Task: estimate the HSE06 result for LiAg3I4 (I-42m) (+1% biaxial strain in the (001) plane).
Answer: calculated minimum direct band gap 3.058 eV

Task: estimate the r²SCAN+D3(BJ) result for CaCdAsCl (R-3m) (on the lattice of CaZnAsCl).
Answer: calculated energy band gap 1.81 eV

Q: What does HSE06 give for Nb6MoRh (Cmmm) (remark: without LO-TO splitting)?
A: The maximum zone-center phonon frequency (no LO-TO splitting) is 260 cm⁻¹.

Q: What does vdW-DF2 give for wurtzite indium(III) arsenide (+1.6% uniaxial strain along [0001], other dimensions held)?
A: The ΔE vs. the undeformed cell is 1.897 meV/atom and the σ (uniaxial, tension positive) is 1.200 GPa.

Task: estimate the HSE12+SOC result for SrYAgSe3 (Cmcm).
Answer: calculated energy band gap 2.38 eV

Q: What does LDA give for tantalum monosulfide (P6_3/mmc)?
A: The frequency of the lowest Γ-point optical mode (negative values denote imaginary frequencies) is 108.9 cm⁻¹.

Task: estimate the PET-OMat-S (machine-learned potential) result for Ta4W5 (P-3m1) (remark: without LO-TO splitting).
Answer: maximum zone-center phonon frequency (no LO-TO splitting) 189 cm⁻¹

Task: estimate the r2SCAN result for Nb2Al3 (Fdd2).
Answer: calculated energy band gap 0.00 eV

Q: What does TASK give for PTaO4 (Cm)?
A: The direction-averaged hole mass mh (harmonic mean) is 1.865 m0.

Task: estimate the LDA result for Pt2PdSi (Fmmm) (on the lattice of Pt2PdAl).
Answer: average DOS within approximately ±0.2 eV of the Fermi level 0.261 states/eV per atom

Q: What does HSE06 give for Ta5WCN5 (P3m1)?
A: The average DOS within approximately ±0.4 eV of the Fermi level is 0.178 states/eV per atom.

Task: estimate the r²SCAN+SOC result for Hf2PbN (P6_3/mmc).
Answer: V/N 17.2 Å3/atom

Task: estimate the HISS result for Zr2RuVN4 (P3m1).
Answer: average DOS within approximately ±0.2 eV of the Fermi level 0.464 states/eV per atom

Q: What does PBEsol give for MgCdZn2S4 (P-42m)?
A: The V/N is 21.3 Å3/atom.

Task: estimate the PBEsol result for La6AsP3Se2 (C2) (+2.4% biaxial strain in the (100) plane, other dimensions held).
Answer: frequency of the lowest Γ-point optical mode (negative values denote imaginary frequencies) 88.01 cm⁻¹

Task: estimate the MACE-MPA-0 (machine-learned potential) result for Zr2Ru3PdSi3 (Amm2).
Answer: bulk modulus K 193 GPa

Task: estimate the PET-OMat-S (machine-learned potential) result for Mo3Pd (Pm-3n).
Answer: modulus of rigidity (Hill average) 67.79 GPa, Young's modulus (Voigt–Reuss–Hill average) 185.3 GPa, C11 382.0 GPa, C12 157.2 GPa, C44 47.71 GPa and polycrystalline Poisson's ratio ν (Hill average) 0.367

Q: What does BEEF-vdW give for TaVB4 (P6/mmm) (1 + 1 superlattice)?
A: The calculated energy band gap is 0.00 eV.

Task: estimate the r2SCAN result for AuCu4Pd (F-43m).
Answer: calculated energy band gap 0.00 eV

Task: estimate the HSE06 result for TaRuNiZn (F-43m).
Answer: calculated energy band gap 0.00 eV

Q: What does r2SCAN give for Y3ZnCd2In6 (C2/m)?
A: The V/N is 23.4 Å3/atom.

Task: estimate the r2SCAN result for Nb5Mo (Cmmm) (remark: without LO-TO splitting).
Answer: maximum zone-center phonon frequency (no LO-TO splitting) 234 cm⁻¹

Task: estimate the r2SCAN result for Mg3Sc6HfTi2 (Cmmm).
Answer: average DOS within approximately ±0.4 eV of the Fermi level 1.008 states/eV per atom, frequency of the highest optical mode at Γ in the computed cell 254.8 cm⁻¹ and mixing energy relative to MgSc2Hf and MgSc2Ti in the P4/mmm structure 5.766 meV/atom

Task: estimate the HSE06 result for antiperovskite Sr3SnO (remark: without LO-TO splitting).
Answer: maximum zone-center phonon frequency (no LO-TO splitting) 244 cm⁻¹